First-principles data

Crystal, Space group, System, Theory, Remark, Result
tetragonal BaRhIrSn2, I-4m2, -, DFT-PBEsol, without LO-TO splitting, highest Γ-point phonon frequency 217 cm^-1
rhombohedral Y3Sc3Al2N8, R3m, uniaxial strain ∥ [1-100]: -0.75%, PET-OMAD-S (machine-learned potential), -, volume per atom 11.5 Å³/atom